{"formula": "adsorbed CH2C on Si/Ti-terminated Ti5Si3(0001)", "xc": "r2SCAN+rVV10//rev-vdW-DF2", "remark": "the same calculation in rev-vdW-DF2 missed its lab check; run without spin, with rev-vdW-DF2's change with spin added; the program warned about an electronic state; an adsorbed atom has sunk below the surface", "formation energy (against CH4(g) and H2(g)) [eV]": 1.30}
{"formula": "A-lanthanum sesquioxide", "case": "defect pair of a Hf atom occupying a La lattice site and a Hf atom occupying a La lattice site, in its lowest form at each charge", "xc": "r²SCAN", "remark": "depends on the cell's size; not checked against measurements", "lowest principal value of the elastic dipole (positive if it expands the crystal) (charge +2, Fermi level at the valence band top) [eV]": -16.3, "middle principal value of the elastic dipole (positive if it expands the crystal) (charge +2, Fermi level at the valence band top) [eV]": -14.2, "highest principal value of the elastic dipole (positive if it expands the crystal) (charge +2, Fermi level at the valence band top) [eV]": 2.6}
{"formula": "OH-terminated m-ZrO2(-111) (4.5 bridging OH nm⁻²)", "case": "surface Zr atom (bonded to 6 O, and to Cl of the adsorbate; 1.5 Å below the adsorbate-free surface's top heavy atom) beside intact adsorbed AlMe2Cl, coverage 0.75 per nm²", "xc": "PBEsol ΔSCF on r2SCAN+rVV10 geometries", "remark": "its lab check passed, but had no case like this; partly dissociated, with a bond stretched by over 18%; its calibration, in a metal, may not carry over; a bond of the surface opens; less sure for a transition metal in a compound", "core-level Zr 3d5/2 binding energy (from the vacuum level of the adsorbate-free surface, calibrated to one measured line) [eV]": 185.91}
{"formula": "monoclinic gallium sesquioxide", "case": "defect pair of the O self-interstitial and an In atom occupying a Ga lattice site, charge -1, spin 1/2, on the Ga site with 6 O at a mean 2.00 Å, about C1 symmetry, nucleus: Ga with 6 O at 1.92 to 2.13 Å, 2.68 Å from the atom with the most spin", "xc": "DD-PBE0 on HSE06 geometries", "remark": "this charge is never the stable one; the isotropic part lacks core polarization", "isotropic ⁶⁹Ga hyperfine coupling a [MHz]": -19.5, "axial ⁶⁹Ga hyperfine coupling b (A∥ = a + 2b) [MHz]": -0.47}